Calculated properties

Ba$_2$PdGe (R3m) by PET-MAD-S 1.6 (machine-learned potential) → elastic stiffness constant C$_{44}$ 1.70 GPa, Poisson's ratio from the Hill-averaged bulk and shear moduli 0.336
CdMg$_4$O$_5$ (I-4) by MACE-MPA-0 (machine-learned potential) → elastic stiffness constant C$_{44}$ 63.33 GPa, frequency of the highest optical mode at Γ in the computed cell 494.5 cm⁻¹, Poisson's ratio from the Hill-averaged bulk and shear moduli 0.320, v$_L$ (polycrystal) 6.415 km s⁻¹, aggregate shear-wave velocity V$_S$ 3.304 km s⁻¹, θ$_D$^el 468.2 K